compound  symmetry  functional  vibrational free energy (50 K) [meV/atom]  vibrational free energy (100 K) [meV/atom]  vibrational free energy (200 K) [meV/atom]  vibrational free energy (298 K) [meV/atom]  vibrational free energy (600 K) [meV/atom]  vibrational free energy (1000 K) [meV/atom]
SrCu3O4  Cmmm  r2SCAN  54  52  40  20  -82  -272
monoclinic Fe(SeO4)F  No. 15  r2SCAN+U  71  70  60  43  -44  -214
tetragonal LiBaAgGeS4  No. 82  r2SCAN  36  31  12  -18  -150  -385
fergusonite YNbO4  -  r2SCAN  68  67  59  43  -41  -208